Calculated properties

When Hf-substituted perovskite SrZrO3 (2 Hf on Zr sites per 8 formula units) (single SQS cell clamped at its stress-free shape and volume, P21/m space group, pseudocubic setting with a ≤ b ≤ c, one domain, T = 0 K) is calculated with LDA (remark: not checked against measurements), the a-axis relative permittivity between −1 and +1 MV/cm is 33.6, the induced dipole moment per unit volume along a at 1 MV/cm is 2.88 μC cm⁻² and the dielectric energy density under a field of 1 MV/cm applied along a is 1.45 J/cm³.
When a (111) superlattice composed of the perovskites BaTiO3 and CaTiO3 (3:1 cation-plane layering, stress-free cell, P1 symmetry, pc axes with a ≤ b ≤ c, single domain at 0 K under fixed strain) is calculated with GGA-PBEsol (remark: the same calculation in r2SCAN+rVV10 missed its lab check; the cell is polar, so this may be a frozen ferroelectric's response), the out-of-plane dielectric constant between fields of ±1 MV/cm is 140, the P_ind at 1 MV/cm along the stacking direction, stiffer sense is 8.07 μC cm⁻², the U at 1 MV/cm along the stacking direction, stiffer polarity is 3.51 J/cm³, the polarization change ΔP from a field of 1 MV/cm perpendicular to the layers, in the softer sense is 16.60 μC cm⁻² and the energy density stored under 1 MV/cm along the superlattice normal, softer sense is 9.09 J/cm³.